Computed values

crystal; symmetry; functional; result
ScPdZn4; F-43m, no. 216; r2SCAN; "mean Bader basin volume (Sc) 11.3 Å³; mean Bader basin volume (Pd) 20.6 Å³; mean Bader basin volume (Zn) 14.5 Å³"
Co(BF4)F; C2/c, no. 15; r2SCAN+U; "mean Bader basin volume (Co) 9.6 Å³; mean Bader basin volume (B) 1.0 Å³; mean Bader basin volume (F) 14.9 Å³"